{"formula": "low-density non-crystalline InGaZnO4 (mass density 4.75 g/cm³)", "case": "O atom (bonded to 2 In and 1 Ga; 3.21 Å from the defect) at interstitial H (charge +1; as a hydroxyl; nearest metals Ga at 2.5 Å, In at 2.8 Å, In at 2.9 Å, In at 3.0 Å and In at 3.0 Å)", "xc": "HSE06 on r²SCAN geometries", "remark": "such values missed their lab check; a learned potential made the glass; includes a lasting rearrangement of the glass", "quadrupole coupling C_Q of ¹⁷O [MHz]": 3.43}